DFT results

LDA gives Ag3CuBr8 [R-3m] (at 2 GPa) an atomic volume of 22.6 Å³ per atom.
LDA gives NbSnSe4 [C2/m] (on the lattice of NbSnS4) a near-Fermi-level density of states (DOS, window half-width ≈ 0.2 eV) of 0.378 states/eV per atom.